| crystal | symmetry | method | ΔHf [eV per atom] |
|---|---|---|---|
| LiTaIrGa | #216 | r²SCAN | -0.68 |